Computed values

IrHF5* → IrF5* + H* on Ir(111) by r2SCAN+rVV10//rev-vdW-DF2 (remark: this method puts whole depositions too far uphill) => energy of reaction with all species adsorbed separately -0.78 eV
CH3N(CH2)CH3* → CH3N(CH)CH3* + H* on Al/Co-terminated CoAl(110) by optB88-vdW//rev-vdW-DF2 (remark: not checked against measurements) => energy of reaction with all species adsorbed separately -0.29 eV
AlN(0001) with 0.75 ML NH2 + 0.25 ML NH3 on the surface Al atoms, reaction N-H* + RuO4 → N-RuO3(OH)*, 1.00 nm² cell by rev-vdW-DF2//r2SCAN+rVV10 (remark: not checked against measurements; the polar slab has an unscreened field) => reaction energy from the separated reactants to the adsorbed products 1.04 eV
splitting of surface-bound CH2CHCHCCH2 into surface-bound CH2CCHCCH2 and one hydrogen adatom on the nickel/silicon-terminated (010) face of NiSi (b the shortest axis, c the longest) by rev-vdW-DF2 (remark: not checked against measurements) => energy of reaction with all species adsorbed separately 0.04 eV